First-principles data

[r2SCAN] rhombohedral lead zirconate titanate 50/50 (space group R3m), nickel interstitial defect (remark: a lower state may be missing): m_loc(Ni), q = +1, PAW-sphere projection = 0.89 μ_B
[r2SCAN] ferroelectric orthorhombic zirconium(IV) oxide, nickel interstitial defect (remark: a lower state may be missing): m_loc(Ni), q = +3, PAW-sphere projection = 0.76 μ_B, m_loc(Ni), q = +2, PAW-sphere projection = 1.50 μ_B, m_loc(Ni), q = +1, PAW-sphere projection = 0.86 μ_B